- alpha-aluminum(III) oxide in R-3c, #167, complex formed by substitutional Y on the Al site and substitutional Y on the Al site, charge +2, spin 1, about C1 symmetry, nucleus: Al with 6 O at 1.83 to 1.98 Å, 1.87 Å from the atom with the most spin: PBEsol on HSE06 geometries (remark: the isotropic part lacks core polarization) ²⁷Al isotropic hyperfine coupling constant -6.74 MHz, ²⁷Al anisotropic hyperfine constant b (A∥ = a + 2b) 0.24 MHz
- aluminium nitride (AlN), complex formed by substitutional Ca on the Al site and substitutional Ga on the Al site, charge +1, spin 1, about C1 symmetry, nucleus: Al with 4 N at 1.86 to 1.91 Å, 5.27 Å from the atom with the most spin: PBEsol on HSE06 geometries (remark: the isotropic part lacks core polarization) ²⁷Al isotropic hyperfine coupling constant -8.34 MHz, ²⁷Al anisotropic hyperfine constant b (A∥ = a + 2b) 0.27 MHz